Q: What does r2SCAN+rVV10 with HSE06 band edges give for the CaFI/BiITe vdW heterojunction?
A: The conduction-band offset (CaFI minus BiITe) is 2.80 eV.

Task: estimate the r2SCAN+rVV10 result for tetragonal BaAl2Te4(100) with a TiSi2(010) (Cmcm) overlayer, lattice match 2.
Answer: shortest distance across the interface 2.69 Å and interface dipole potential step ΔV -0.670 eV